Simulation summary

DFT-PBE run on Ga2AlAs3 (Imm2) (remark: doubtful) finished: static dielectric constant = 15.5
DFT-r2SCAN run on PbCu2GeS4 (I-4, tetragonal), (001)-plane biaxial strain: -2.4% finished: lattice constant a = 5.401 Å, lattice constant c = 11.73 Å, density = 5.193 g/cm³, mean distance to the nearest neighbour = 2.341 Å, shortest distance from Cu to its first shell of neighbours = 2.338 Å, longest distance from Cu to its first shell of neighbours = 2.341 Å
MACE-MPA-0 (machine-learned potential) run on zinc-blende GaN, (001) in-plane biaxial strain of +1.5%, no out-of-plane cell relaxation finished: energy relative to the unstrained cell = 5.520 meV/atom, mean in-plane stress, positive in tension = 4.943 GPa
DFT (LDA) run on pyrite CuS2, initially orthorhombic Pbca (remark: doubtful: it includes the strain energy of another functional's geometry) finished: formation energy = -0.30 eV per atom
DFT-PBE run on Fe4SbP (P4mm, tetragonal) finished: volume = 13.5 Å³ per atom
DFT-PBEsol run on AgLaO2 (R-3m), on the lattice of NaLaO2 (remark: without LO-TO splitting) finished: highest zone-center phonon frequency = 399 cm⁻¹
rSCAN run on HfZrPb2O6 (Pmm2, orthorhombic), (001) in-plane biaxial strain of +2%, no out-of-plane cell relaxation finished: mean electron effective mass = 0.34 electron masses
DFT-PBE run on Sn2CaBaO6 (P4/mmm, tetragonal) (remark: doubtful) finished: hole mass (harmonic mean over directions) = 1.950 m_e
r2SCAN+D3(BJ) run on Al2Ga2InAs5 (Cm, monoclinic), (001)-plane biaxial strain: +2% finished: calculated smallest direct gap = 1.052 eV
PBE+D3(BJ) run on AlGaCu2O4 (P-3m1, trigonal) finished: mean electron effective mass = 0.53 electron masses
rev-vdW-DF2 run on Si3C2Sn (P3m1), at 4 GPa finished: change in volume = -5.615 %
DFT-PBE run on WC (P63mc, hexagonal), same cell size and shape as WN finished: elastic constant C11 = 444.0 GPa, elastic constant C12 = 234.9 GPa, elastic constant C13 = 236.8 GPa, elastic constant C33 = 638.1 GPa, elastic constant C44 = -8.94 GPa